Computed values

gaseous InF3(thf), name: trifluoro(tetrahydrofuran)indium by G0W0@ωB97X-D3(BJ)//ωB97X-D3(BJ) => electron binding energy of occupied level 1, numbered downward from the highest with degenerate levels taken together 11.9 eV
vapor-phase oxidative addition (OA) step Ru(CH$_2$CHCHCH$_2$)(CO)$_2$ + SiH$_2$Cl$_2$ → Ru(CH$_2$CHCHCH$_2$)(SiH$_2$Cl)Cl(CO)$_2$ by ωB97X-D3(BJ) => reaction zero-point energy change ΔE$_{ZPE}$ 5.0 kJ/mol
adsorbate-free β-phase Ga$_2$O$_3$(010), ordered monolayer of the phosphonic acid C6H7O3P (R-PO(OH)2 → RPO3H* + H*, R = phenyl, H* on a surface anion) by optB88-vdW on rev-vdW-DF2 geometries (remark: not checked against measurements; the uncoated surface has a lower, rebuilt form; a small difference, which magnifies errors; at one density or more, protons moved, so the layer isn't quite the equation's product; at one density or more, includes a rearrangement of the surface) => reaction energy ΔE$_r$ per molecule inserted into the monolayer (from 1.46 to 2.91 molecules/nm², negative if downhill) -3.9 eV, reaction energy ΔE$_r$ per molecule inserted into the monolayer (from 2.91 to 4.37 molecules/nm², negative if downhill) -2.5 eV
pristine (110) surface of rutile TiO$_2$, ordered monolayer of the thiol C6H6S (R-SH → RS* + H*, R = phenyl, H* on a surface anion), 5.23 molecules per nm², 2 per cell by rev-vdW-DF2 (remark: this kind of calculation missed its lab check; sensitive to the slab's thickness; such tilts were far too large; not every molecule is bonded to the surface; protons moved, so the layer isn't quite the equation's product) => mean tilt angle θ of the tails relative to the surface normal 56.5 degrees
non-crystalline Ga-Zn oxide of metal composition Ga:Zn = 1:5, O atom (bonded to 1 Ga and 3 Zn; 3.32 Å from the defect) at an O vacancy (charge +2; the missing O was bonded to 1 Ga and 2 Zn; nearest metals Zn at 2.0 Å, Zn at 2.7 Å, Ga at 2.7 Å, Zn at 2.8 Å and Zn at 3.0 Å) by LAK on r2SCAN geometries (remark: such values missed their lab check; a learned potential made the glass; includes a lasting rearrangement of the glass) => C_Q (e²qQ/h) of ¹⁷O 3.13 MHz
the reaction Mo((CH3)3CN)2(N(CH3)2)2* → Mo(CH3C(CH2)(CH3)N)((CH3)3CN)(N(CH3)2)2* + H* on Mo(321) precovered with 5.4 CO per nm², 1.67 nm² cell by harmonic transition-state theory on RPBE//rev-vdW-DF2 (remark: may be too fast, as any rise to the separated fragments isn't counted) => base-10 logarithm of the reaction probability per incident gas molecule at 300 °C, if not blocked by the layer -30.4
alpha-Al$_2$O$_3$ [R$\bar{3}$c], substitutional platinum on the aluminum site, net spin 2 μB at charge -1 and 1 μB at charge -2 by r2SCAN (remark: one charge is never the lowest (negative U); from an extrapolated curve; such barriers missed their lab check, and real ones can be far lower) => classical hole-capture energy barrier from the crossing of the configuration-coordinate curves, initial charge -2 1.39 eV
near-interface O vacancy in HfO$_2$/SiO$_2$/strained Si$_{0.75}$Ge$_{0.25}$(001) (in-plane lattice constant of Si), 0.3 Å into the Si0.75Ge0.25 from interface 1, the upper (001) face of Si0.75Ge0.25 against SiO2, total charge 0, reaction: Si-Si + H2S → Si-SH + H-Si by HISS (remark: one path at one site in one model; an end point may not be fully relaxed; more than one step, with one saddle converged; not checked against measurements) => apparent reaction barrier measured from the isolated neutral site and gaseous H$_2$S 1.37 eV